{"compound": "WTe₂", "space_group": "R3m, #160", "method": "rVV10", "crystallographic density Dx [g/cm³]": 9.081, "mean nearest-neighbour distance [Å]": 2.768, "unit-cell parameter a [Å]": 3.602, "lattice parameter c [Å]": 21.44, "average distance from the Te site to its 3 nearest neighbors [Å]": 2.769, "expt.": "WTe2 (Pmn21): density 9.43 g/cm³"}
{"compound": "rock salt MgO", "system": "-0.8% (001) biaxial strain", "method": "PBE", "crystallographic density Dx [g/cm³]": 3.532, "mean nearest-neighbour distance [Å]": 2.106, "shortest Mg–neighbor distance in the first coordination shell [Å]": 2.106, "longest center-to-vertex distance in the Mg coordination polyhedron [Å]": 2.135, "lattice strain Δd/d0 of the (001) planes [%]": 0.542, "expt.": "unstrained MgO (Fm-3m): density 3.58 g/cm³ (Irtran 5)"}
{"compound": "SnZnO₂", "space_group": "Cmc2₁, #36", "system": "at 1 GPa", "method": "rev-vdW-DF2", "crystallographic density Dx [g/cm³]": 6.595, "mean nearest-neighbour distance [Å]": 2.038, "average distance from the Zn site to its 2 nearest neighbors [Å]": 2.033}
{"compound": "Sr₂Mn₂O₅", "space_group": "P4/mmm, #123", "system": "P4/mmm starting geometry", "method": "PBEsol", "remark": "not the ground state", "crystallographic density Dx [g/cm³]": 5.532, "mean nearest-neighbour distance [Å]": 2.053, "unit-cell parameter a [Å]": 5.430, "lattice parameter c [Å]": 3.717, "minimum nearest-neighbour distance for Mn [Å]": 1.858}
{"compound": "B1 InSb", "system": "+0.5% (001) biaxial strain", "method": "r2SCAN", "crystallographic density Dx [g/cm³]": 6.910, "mean nearest-neighbour distance [Å]": 3.038, "shortest In–neighbor distance in the first coordination shell [Å]": 3.038, "longest center-to-vertex distance in the In coordination polyhedron [Å]": 3.059, "lattice strain Δd/d0 of the (001) planes [%]": -0.205, "expt.": "unstrained InSb (sphalerite, F-43m): density 5.782 g/cm³ (X-ray density)"}
{"compound": "WC-type HfN", "method": "PBE", "crystallographic density Dx [g/cm³]": 13.30, "mean nearest-neighbour distance [Å]": 2.301, "unit-cell parameter a [Å]": 3.092, "lattice parameter c [Å]": 2.903, "average distance from the Hf site to its 6 nearest neighbors [Å]": 2.301, "expt.": "HfN (Fm-3m): density 14.1 g/cm³"}
{"compound": "W2V5N7", "space_group": "P-6m2", "method": "r2SCAN", "crystallographic density Dx [g/cm³]": 9.410, "mean nearest-neighbour distance [Å]": 2.089, "unit-cell parameter a [Å]": 2.789, "lattice parameter c [Å]": 18.87, "average distance from the V site to its 6 nearest neighbors [Å]": 2.086}
{"compound": "VMnB4", "space_group": "Pmmm", "method": "PBEsol", "crystallographic density Dx [g/cm³]": 5.482, "mean nearest-neighbour distance [Å]": 1.891, "unit-cell parameter a [Å]": 2.952, "b lattice parameter [Å]": 2.979, "lattice parameter c [Å]": 5.137, "average distance from the V site to its 12 nearest neighbors [Å]": 2.268}